Crystal, Space group, Case, Method, Remark, Result, measured
molybdenum disilicide, I4/mmm, "decohesion at a (001) layer of interstitial oxygen atoms, C11b structure with 2.44 O atoms per nm² (equivalently 1 per 4 2D primitive cells), neutral cell, separation between planes 1.33 Å apart, both faces terminated by Si, relaxed fracture surface with O on it", r2SCAN meta-GGA, -, E_vac − E_F (of the face with O) 4.88 eV, -
titanium mononitride(221) slab, Fm-3m, "stepped surface vicinal to Ti-ended (111), unreconstructed, PBEsol ground-state edge termination at mid-range μ, 3-fold coordinated Ti as least-coordinated atom, 0.67 more N atoms per period than bulk and terraces", LDA on rescaled PBEsol geometries, not checked against measurements, E_vac − E_F 4.29 eV, TiN (Fm-3m): work function = 3.75 eV
Ag(2 ML)/Pt(111) (pseudomorphic), -, -, RPBE, the added element's arrangement is assumed, E_vac − E_F 4.41 eV, -
iridium, Fm-3m, "decohesion at a (111) layer of beryllium atoms substituting for iridium, Γ_Be = 3.91 nm⁻² (1 per 4 primitive 2D cells), cell charge q = 0, cut between atomic planes spaced by 2.22 Å, post-cleavage state with Be on the geometry-optimized surface", r2SCAN meta-GGA, -, E_vac − E_F (of the face with Be) 5.35 eV, -